Computed values

According to TM, Be$_{3}$ZnSeTe$_{3}$ [R3m, rhombohedral] has a heat of formation of -0.38 eV/atom.
According to N12, LaIrAl$_{3}$ [I4mm, tetragonal] has a heat of formation of -0.72 eV/atom.
At the PBEsol level, PtSi$_{2}$ [Fm-3m, cubic] shows a heat of formation of -0.48 eV/atom.
According to HSE06, Ba2CaPbTe4 [P2/m] (remark: doubtful: it includes the strain energy of another functional's geometry) has a heat of formation of -1.57 eV/atom.
At the r2SCAN+SOC level, Ba2Sr2Ti2Se5S3 [P1] shows a heat of formation of -2.00 eV/atom.
According to rVV10, AgGeSeS$_{2}$ [C2/m, monoclinic] has a heat of formation of -0.21 eV/atom.
According to PBEsol+D3(BJ), CdSiN2 [I-42d] has a heat of formation of -0.76 eV/atom.
At the PET-MAD-S 1.6+D3(BJ) (machine-learned potential) level, Cs$_{2}$YLuS$_{4}$ [P-3m1, trigonal] shows a heat of formation of -2.24 eV/atom.
According to SG4, BeCdPb$_{2}$Bi$_{4}$ [I-4, tetragonal] has a heat of formation of 0.30 eV/atom.
According to PBEsol, Pt$_{4}$Al$_{3}$Ga [Im-3m, cubic] has a heat of formation of -0.82 eV/atom.
At the r²SCAN level, Bi$_{4}$P$_{2}$Se$_{3}$S [Cm, monoclinic] shows a heat of formation of -0.24 eV/atom.
According to r²SCAN, Sc$_{6}$In$_{4}$AlGa [I4/mmm, tetragonal] has a heat of formation of -0.55 eV/atom.